HSE06 ΔSCF on r2SCAN geometries gives beryllium at the zirconium position (Be_Zr) in monoclinic zirconium oxide [P21/c, No. 14] (charge -2, atom: Zr with 7 O at 2.03 to 2.32 Å and 1 Be at 2.63 Å, 2.6 Å from the defect) (remark: such values missed their lab check, which had only other elements) a ΔEB(Zr 3d) relative to the perfect crystal of -0.33 eV.